Calculated properties

compound	space group	case	method	remark	result
zincite (zinc oxide)	-	point defect P_O, charge 0, Cs symmetry, local vibrational mode: the 2nd highest of 3, in a phonon gap	DFT (r2SCAN)	may depend on the cell's size and k-points	kinetic energy distribution (KED) fraction for the P atom in the defect 0.53; kinetic energy fraction of the mode localized on the larger contributor of the 2 Zn neighbors at 2.25 Å from the defect P 0.10; lower of the kinetic energy distribution (KED) fractions for the 2 zinc atoms 2.25 Å from the defect's phosphorus 0.07; angle of the mode eigenvector to the crystallographic c axis at the defect's phosphorus atom 78 deg
B1 magnesium oxide	-	Al_Mg-F_O complex, in its lowest form at each charge	DD-r²SCAN	the pair may not be bound; not checked against measurements	charge-state transition level (2+/0) referenced to the VBM 7.34 eV; pressure coefficient of the (+2/0) charge transition level with respect to the valence band edge 28 meV/GPa; linear pressure coefficient of E_CBM − ε(+2/0) 37 meV/GPa
3C-silicon carbide	-	point defect Co_C, charge +2, 1 unpaired electron, Co relaxed off the site, like an interstitial beside a vacancy	hybrid DFT (HSE06)	from a small supercell, whose images affect the defect strongly; rough, as a distortion around the defect is nearly unstable	Co self-force constant along the softest principal axis 9.3 eV/Å²; on-site IFC of Co (intermediate axis) 19.2 eV/Å²; maximum principal value of the onsite force-constant tensor Φii of the cobalt atom 22.8 eV/Å²
SiHN(CH3)2* → SiN(CH3)2* + H* on Co/Si-terminated CoSi2(110)	-	-	rev-vdW-DF2	-	d(Si–H) at the transition state for the bond being cleaved 2.28 Å; magnitude of the imaginary frequency at the transition state in the rigid-slab approximation 358 cm^-1; Bader charge on the adsorbate in the transition state (net) 0.27 e; ZPVE correction to the forward barrier height -0.07 eV
initially clean Al(111) with 1.2 Br atoms added per nm²	-	recoil ejection of Br from the surface, kick along the outward normal to the Br atom, which has 1 Br-Al bond to the surface and is outermost, 0.83 nm² cell at 0 K, one trajectory after a recoil of 3.66 eV, the departing fragment being the kicked atoms with any ligands that hung on them, less any that have broken away	r²SCAN molecular dynamics	-	KE_⊥ of the departing fragment at 17.5 fs 3.11 eV; KE_⊥ of the departing fragment at 38.52 fs 2.25 eV; KE_⊥ of the departing fragment at 61.86 fs 1.45 eV; KE_⊥ of the departing fragment at 94.65 fs 0.54 eV; KE_⊥ of the departing fragment at 147.63 fs 1.05 eV; KE_⊥ of the departing fragment at 178.79 fs 0.73 eV
polar orthorhombic (Pca21) HfO2 with La on 12.5% of the cation sites and compensating vacancies on 3.12% of the O sites, with the dopants filling adjacent cation planes in turn, normal to the polar phase's a axis	-	stress-free, Hf28La4O62 cell, uniform polarization reversal through the tetragonal structure	HSE06 on r²SCAN+rVV10 geometries	not checked against measurements; the tetragonal structure is distorted; the reversed state isn't stable	Eb to reach the tetragonal phase 41.8 meV per formula unit
cubic silver	#225	in tension along [100], other stresses relaxed	DFT (r2SCAN)	this method missed its lab check; in r2SCAN an instability sets in before the peak	ideal tensile strength (first maximum of the true stress) 13.9 GPa; ideal strength to Young's modulus ratio 0.338
dangling bond on an N atom bonded to two Si, near Si3N4/polar-GaN interfaces	-	2.7 Å into the amorphous Si3N4 from interface 1, the Ga face, (0001), of GaN against Si3N4	hybrid DFT (HSE06)	one site in one model; the carrier is trapped on other atoms nearby; this method missed its lab check	defect transition level (0/-1) above EV of GaN 1.14 eV
adsorbed Pd monomer on clean W2N(001) in the tetragonal β-Mo2N-type phase	-	-	RPBE	the same calculation in r2SCAN+rVV10 missed its lab check on metal adatoms; the surface is metastable, as it has a lower form	energy of adsorption from the free atom (negative for stable adsorption) -3.702 eV
polar o-HfO2 with 6.25% of the cations replaced by La and 1.56% of the O sites left vacant as compensation	-	(111) film at -2% biaxial strain, one quasi-random Hf30La2O63 cell, uniform polarization reversal with the polar and spacer layers swapping roles	DFT (r2SCAN)	not checked against measurements	polarization switching barrier 63.9 meV per formula unit; energy difference between the reversed and initial states at fixed dopant positions 33.2 meV per formula unit; spontaneous polarization Ps (half the switched charge along c) 49.5 μC/cm²
amorphous Ga-Zn oxide (Ga:Zn = 1:5)	-	Zn atom (bonded to 4 O; 3.87 Å from the defect) at an O vacancy holding one H (charge +1; as H on metal; the missing O was bonded to 4 Zn; nearest metals Zn at 1.9 Å, Zn at 2.0 Å, Zn at 2.0 Å, Zn at 2.4 Å and Zn at 3.1 Å)	DFT (r2SCAN)	not checked against measurements; a learned potential made the glass; without the cell's charged background, about 0.2 eV higher per unit of positive charge; with the core hole its sign may differ	initial-state contribution to the Zn 1s binding energy shift from the average over Zn atoms in the defect-free film -0.23 eV; initial-state Zn 1s core-level shift (CLS) from the same atom's binding energy in the pristine structure -0.14 eV
bare Pt(111)	-	ordered monolayer of the sulfonic acid C4H10O3S (R-SO3H → RSO3* + ½ H2, R = butyl), 4.28 molecules per nm², 2 per cell	optB88-vdW on rev-vdW-DF2 geometries	not checked against measurements; noisy by about 0.05 eV	φ (uncoated substrate) 5.99 eV
P-4m2 phase of InAlP2 with tin substituted for 3.12% of its indium atoms (3.4×10²⁰ dopants per cm³)	-	ordered alloy, periodic array of neutral dopants, at the undoped r2SCAN lattice	DFT (r2SCAN)	not checked against measurements	mean stress-free linear lattice strain 0.020 %; (c − c₀)/c₀ expected on cell optimisation 0.153 %; strain normal to the c axis if the cell were allowed to relax -0.046 %; linear lattice dilation per unit dopant density 0.60 Å³; calculated shift in band-gap energy when only the dopants' lattice strain is included -0.006 eV
monoclinic ZrO2	P21/c	Ge on Zr's site next to a vacancy of O, charge -1, spin 1/2, on the O site with 3 Zr at a mean 2.09 Å, about C1 symmetry, nucleus: O with 3 Zr at 2.07 to 2.16 Å, 2.93 Å from the atom with the most spin	r²SCAN on HSE06 geometries	-	¹⁷O CQ 0.75 MHz; local spin population from Voronoi analysis 0.025 electrons
NO adsorbed on the Rh(111) surface with 1.9 preadsorbed EtCp ligands per nm²	-	1.57 nm² cell	rev-vdW-DF2	this method missed its lab check on clean surfaces; the clean surface's cell may differ in width	coverage-induced change in adsorption energy from the clean surface (positive if weaker) -0.14 eV
α-cristobalite SiO2(101) at a hydroxyl coverage of 4.9 nm⁻² (one OH per silanol Si)	-	reaction Zn-O-H* + GaMe3 → Zn-O-GaMe2* + CH4 (next cycle's ligand exchange; following O-H* + ZnMe2 → O-ZnMe* + CH4 and then O-ZnMe* + H2O → O-Zn(OH)* + CH4; the grafted Zn is bonded to one O and one OH of the surface), 1.63 nm² cell	HSE06-D3(BJ)//r²SCAN+rVV10	-	slab ε_LUMO referenced to the vacuum level (after the step, any evolved gas removed) -1.46 eV
a-In–Ga–Zn–O with cation ratio In:Ga:Zn = 2:1:3	-	Zn atom (bonded to 4 O; to 5 O without the defect; 2.36 Å from the defect) at an O vacancy (charge +2; the missing O was bonded to 3 In and 1 Zn; nearest metals In at 2.2 Å, Zn at 2.4 Å, In at 2.4 Å, In at 2.5 Å and Zn at 2.8 Å)	HSE06 on r²SCAN geometries	such values missed their lab check; a learned potential made the glass	⁶⁷Zn quadrupole coupling constant (C_Q) -20.3 MHz
OSG (SiCOH) with a Si-CH2-Si to Si-O-Si ratio of 1:3 (Si32C16O48H32 cell)	-	reaction Si-O + CH3OH → Si-OCH3 + H-O of one molecule with one Si-O bond, at one 1.64 Å bond picked for a low product, with the attacked Si bonded to 3 O and 1 C, and the leaving O to 2 Si at an angle of 135° to the bond	r²SCAN+rVV10	barely checked against measurements; the glass is a bond-switching model; probably about 0.2 eV too low, to judge by coupled cluster on molecules	saddle-point energy (isolated molecule + pristine glass taken as zero) 1.14 eV; ETS − E(lowest state of the molecule beside the bond) 1.62 eV
the reaction MoH2(NH3)Cp2* → MoH(NH3)Cp2* + H* on Mo/N-terminated β-Mo2N(001)	-	-	RPBE//rev-vdW-DF2	this method puts whole depositions too far uphill; an adsorbate's ring lies on the surface, and has nearly left its metal	reaction energy for separately adsorbed reactants and products 0.10 eV
TiO2 in the rutile structure with Al on 2 of the Ti sites and 1 O site left vacant in 8 formula units	-	lowest arrangement found, (101) film clamped to the lattice of RuO2, space group P1	DFT-PBEsol	not checked against measurements; the film keeps a shear from its dopants' order	in-plane strain imposed via the basal lattice parameter (positive = tensile) -1.80 %; in-plane strain imposed via lattice parameter c (positive = tensile) 4.96 %
O vacancy with added 2 H near the interface of SiO2 on Si(001) (model 2)	-	5.2 Å into the amorphous SiO2 from interface 1	DFT (r2SCAN)	one site in one model; not checked against measurements	binding energy (positive if bound) relative to 2 separate atoms of interstitial H 5.3 Å into the amorphous SiO2 (Fermi level at the VBM of Si) 3.78 eV; binding energy (positive if bound) relative to 2 separate atoms of interstitial H 5.3 Å into the amorphous SiO2 (Fermi level at mid-gap of Si) 4.54 eV; binding energy (positive if bound) relative to 2 separate atoms of interstitial H 5.3 Å into the amorphous SiO2 (Fermi level at the CBM of Si) 4.53 eV
gaseous HBr	-	name: hydrogen bromide	G0W0@ωB97X-D3(BJ)//ωB97X-D3(BJ)	not checked against measurements	binding energy of occupied level 3 counted down from the HOMO, degenerate levels counted once 25.7 eV
bare C54-phase TiSi2(001)	-	surface Si atom (bonded to 2 Si and 4 Ti, and to W of the adsorbate; 0.1 Å above the adsorbate-free surface's top heavy atom; one of 2 alike) beside reacted WCl6 (split into Cl3W (on Si and Ti) and 3 × Cl (on Ti)), coverage 0.64 per nm²	PBEsol ΔSCF on r²SCAN+rVV10 geometries	its lab check passed, but had no case like this; the thin slab distorts; the surface is metastable, as it has a lower form; other products may be lower	EB(Si 2p3/2) (EF = 0, calibrated to one experimental line) 99.07 eV; silicon 2p3/2 core-electron binding energy shift (ΔCEBE) from the same level in the substrate -0.08 eV
the gas-phase dissociative electron attachment e⁻ + Pt(CO)3 → Pt(CO)2⁻ + CO	-	-	CCSD(T)//ωB97X-D3(BJ)	not checked against measurements	0 K thermochemical threshold energy -0.06 eV
GeS2 in the amorphous state	-	reaction Ge-S + H2 → Ge-H + H-S of one molecule with one Ge-S bond, at one 2.26 Å bond picked as typical, with the attacked Ge bonded to 4 S, and the leaving S to 2 Ge at an angle of 82° to the bond, in the product	r²SCAN+rVV10	a learned potential made the glass	Ge–S distance (attacked atom to leaving atom) 3.47 Å; distance between the attacked Ge and the attacking H of the molecule 1.53 Å; r(attacking H···transferred H) 3.84 Å; distance between the leaving-group sulfur and the transferring hydrogen 1.35 Å
hexagonal Ta5N6	#193	point defect Mn_Ta, the lowest of the inequivalent sites	PBEsol on r²SCAN geometries	not checked against measurements; a structure wasn't relaxed in its final electronic state; the lone guest isn't fully relaxed	Mn impurity formation energy, referenced to bulk Mn and bulk Ta 1.46 eV
clean (111) facet of bixbyite-structured In2O3	-	F atom (in F5W; bonded to W, and to In of the surface; one of 2 alike) of reacted WF6 (split into F5W (on In and O) and F (on In)), coverage 0.56 per nm²	HSE06 ΔSCF on r²SCAN+rVV10 geometries	its lab check passed, but had no case like this; other products may be lower	BE(F 1s) relative to E_vac of the surface prior to adsorption (single-line experimental calibration) 691.24 eV
the first transition state in the aqueous cleavage of the Si-N bond of Si(NH2)2(OH)-NH2 (a cluster model of silicon nitride) by H2PO4⁻	-	3 further explicit waters, etchant at 1 mol/L, associative path; at this point: Si-O forms	ωB97M-V/SMD//B3LYP-D4	-	Si–N(leaving group) Wiberg bond index 0.51; partial charge on the central Si from IAO population analysis 1.80 e; IAO charge on the leaving N -0.77 e; WBI of the forming Si–O bond 0.12
HfZrO4	Pc	Si on Hf's site next to Si on Hf's site, polar orthorhombic phase, Hf and Zr in alternate (001) planes, charge +1, spin 1/2, about C1 symmetry, nucleus: Si with 4 O at 1.64 to 1.67 Å, part of the defect, 2.88 Å from the atom with the most spin	hybrid DFT (HSE06)	a lower, rearranged state exists; the isotropic part lacks core polarization	smallest-magnitude principal value of the ²⁹Si hyperfine tensor 1.85 MHz; middle principal silicon-29 HFC value by magnitude 2.81 MHz; ²⁹Si principal hyperfine coupling constant of largest magnitude 3.09 MHz
one C atom replacing Si in the vicinity of the SiO2/4H-SiC(11-20) interface	-	0.9 Å into the 4H-SiC from interface 1, at a site bonded to 3 C + 1 O	DFT (r2SCAN)	one site in one model; the same calculation in HSE06 missed its lab check	(0/-1) charge transition level above the VBM of 4H-SiC 2.48 eV
monoclinic hafnium oxide	-	Vac_O-Vac_O complex, on the O site with 4 Hf neighbours at a mean 2.20 Å and the O site with 4 Hf neighbours at a mean 2.20 Å, net spin 1 μB at charge -1 and 0 μB at charge -2	DD-r²SCAN	the spin is unsure; a lower electronic state was found; such values missed their lab check	vertical optical emission energy, conduction band to defect, charge -1 before capture 0.10 eV; vertical defect-to-conduction-band transition energy, initial charge -2 1.37 eV
fluorinated anatase TiO2(101) slab with 5.2 terminal F nm⁻² and 5.2 bridging F nm⁻², in which 5.2 O nm⁻² have been exchanged, each for 2 F	-	reaction O(surface) + F2(g) → 2 F(surface) + 1/2 O2(g), 1.16 nm² cell	r²SCAN+rVV10	not checked against measurements; a rebuilt layer, which a real surface needn't reach	mean differential reaction energy over the range from zero to this coverage -4.03 eV